crystal; system; method; remark; shift on doping of the lowest level into which the conduction band edge splits (majority spin) [eV]; spectral weight of the lowest level into which the conduction band edge splits (majority spin) [%]; shift on doping of the second-lowest level into which the conduction band edge splits (majority spin) [eV]; spectral weight of the second-lowest level into which the conduction band edge splits (majority spin) [%]
InSb (F-43m) with C on 6.25% of the In sites (9.0×10²⁰ cm⁻³); periodic array of neutral dopants, at the undoped r2SCAN+rVV10 lattice, no spin-orbit coupling; HSE06 on r²SCAN geometries; "not checked against measurements; its carriers are neither clearly free nor bound; the conduction band edge is ill-defined"; -0.871; 59; 1.029; 36